Simulation summary

With HSE, we obtain for F on O's site in amorphous Ga2O3 (remark: this method missed its lab check; a learned potential made the glass; only 3 of 6 sites gave a value) a standard deviation over sites of the vertical charge transition level above the VBM, charge -1 to 0 of 0.64 eV.

With r2SCAN+rVV10, we obtain for Al0.95Sr0.05O1.475 glass (remark: a learned potential made the glass; this method failed its lab check; its conductivities tend to be low) a harmonic (Allen-Feldman) thermal conductivity at 100 K of 0.552 W/m·K, a harmonic (Allen-Feldman) thermal conductivity at 150 K of 0.887 W/m·K, a harmonic (Allen-Feldman) thermal conductivity at 200 K of 1.15 W/m·K, a harmonic (Allen-Feldman) thermal conductivity at 250 K of 1.34 W/m·K, a harmonic (Allen-Feldman) thermal conductivity at 400 K of 1.66 W/m·K and a harmonic (Allen-Feldman) thermal conductivity at 500 K of 1.77 W/m·K.

Calculations on amorphous B35Si33Al32 oxynitride with 38% N with r2SCAN with HSE06's shift (remark: a learned potential made the glass) yield a computed Tauc optical gap of 5.465 eV and a n at 633 nm of 1.706.

With r²SCAN, we obtain for amorphous Si68Sr27Al5 oxynitride with 61% N (remark: a learned potential made the glass) an ε(0) of 10.038.